Calculated properties

[binary-encounter-Bethe (BEB) theory on Hartree-Fock orbitals with an ωB97M-V threshold] gaseous SiH3(NMe2), name: (dimethylamino)silane (remark: this method missed its lab check): peak total electron-impact ionization cross section = 11.9 Å²
[RPBE//rev-vdW-DF2] Sc(acac)3 adsorbed on Al/Sc-terminated Al3Sc(111) precovered with 4.9 CH3 per nm², 2.03 nm² cell, acac: acetylacetonate (remark: the same calculation in rev-vdW-DF2 missed its lab check on clean surfaces; it binds differently on the clean surface): change in adsorption energy from the clean surface (positive if weaker) = 2.08 eV